With r2SCAN, we obtain for BaCu3As2 in C2/m a unscreened plasma energy of free electrons of 3.01 eV, a least unscreened plasma energy over polarisations of 1.99 eV, a lowest plasmon of 12.91 eV, a sunlight absorbed by an opaque piece of 59 %, a daylight through a 10 nm film of 36 % and a width of hyperbolic range of 0.00 eV.
Calculations on CaCoGe$_{3}$ in No. 107 with r2SCAN yield a unscreened plasma energy of free electrons of 3.86 eV, a least unscreened plasma energy over polarisations of 3.42 eV, a lowest plasmon of 16.10 eV, a sunlight absorbed by an opaque piece of 40 %, a daylight through a 10 nm film of 21 % and a width of hyperbolic range of 0.00 eV.
Calculations on Sc$_{4}$ZrIr$_{5}$ in No. 123 with r2SCAN yield a unscreened plasma energy of free electrons of 5.01 eV, a least unscreened plasma energy over polarisations of 3.63 eV, a lowest plasmon of 11.87 eV, a plasmonic quality −ε1/ε2 at 633 nm of 0.42, a sunlight absorbed by an opaque piece of 39 % and a daylight through a 10 nm film of 34 %.
With r2SCAN+rVV10, we obtain for CoRuS$_{2}$ in No. 115 a unscreened plasma energy of free electrons of 3.58 eV, a least unscreened plasma energy over polarisations of 1.20 eV, a lowest plasmon of 21.98 eV, a sunlight absorbed by an opaque piece of 56 %, a daylight through a 10 nm film of 24 % and a width of hyperbolic range of 0.91 eV.
Calculations on La$_{2}$Au$_{2}$Ga in No. 127 with r2SCAN yield a unscreened plasma energy of free electrons of 3.88 eV, a least unscreened plasma energy over polarisations of 3.50 eV, a lowest plasmon of 12.55 eV, a plasmonic quality −ε1/ε2 at 633 nm of 0.42, a sunlight absorbed by an opaque piece of 39 % and a daylight through a 10 nm film of 32 %.
With r2SCAN, we obtain for MgAg$_{6}$Ga$_{2}$ in No. 12 a unscreened plasma energy of free electrons of 7.31 eV, a least unscreened plasma energy over polarisations of 7.05 eV, a lowest plasmon of 9.15 eV, a plasmonic quality −ε1/ε2 at 633 nm of 1.1, a sunlight absorbed by an opaque piece of 21 % and a daylight through a 10 nm film of 28 %.
Calculations on MgIr$_{2}$Ga in No. 225 with r2SCAN yield a unscreened plasma energy of free electrons of 7.04 eV, a lowest plasmon of 19.59 eV, a sunlight absorbed by an opaque piece of 39 %, a daylight through a 10 nm film of 32 % and a mean interband ε2 from 800 to 2500 nm of 7.5.
With r2SCAN, we obtain for Ta$_{5}$Tc$_{3}$ in No. 123 a unscreened plasma energy of free electrons of 5.27 eV, a least unscreened plasma energy over polarisations of 4.18 eV, a lowest plasmon of 15.35 eV, a sunlight absorbed by an opaque piece of 42 %, a daylight through a 10 nm film of 12 % and a width of hyperbolic range of 0.00 eV.
With r2SCAN, we obtain for SrCu$_{3}$S$_{3}$ in No. 176 a unscreened plasma energy of free electrons of 2.13 eV, a least unscreened plasma energy over polarisations of 0.68 eV, a lowest plasmon of 1.82 eV, a width of clear window above plasmon of 0.24 eV, a sunlight absorbed by an opaque piece of 72 % and a daylight through a 10 nm film of 92 %.
With r2SCAN, we obtain for W$_{2}$AlSi in No. 99 a unscreened plasma energy of free electrons of 3.84 eV, a least unscreened plasma energy over polarisations of 2.01 eV, a lowest plasmon of 22.87 eV, a sunlight absorbed by an opaque piece of 50 %, a daylight through a 10 nm film of 19 % and a width of hyperbolic range of 0.22 eV.
With r2SCAN, we obtain for Ca$_{2}$PdPt$_{4}$Sn$_{3}$ in No. 115 a unscreened plasma energy of free electrons of 3.83 eV, a lowest plasmon of 11.67 eV, a plasmonic quality −ε1/ε2 at 633 nm of 0.45, a sunlight absorbed by an opaque piece of 39 %, a daylight through a 10 nm film of 34 % and a width of hyperbolic range of 0.00 eV.
Calculations on Mg8Pt4B in Fd-3m with r2SCAN yield a unscreened plasma energy of free electrons of 3.12 eV, a lowest plasmon of 8.37 eV, a plasmonic quality −ε1/ε2 at 633 nm of 0.41, a sunlight absorbed by an opaque piece of 33 %, a daylight through a 10 nm film of 24 % and a mean interband ε2 from 800 to 2500 nm of 60.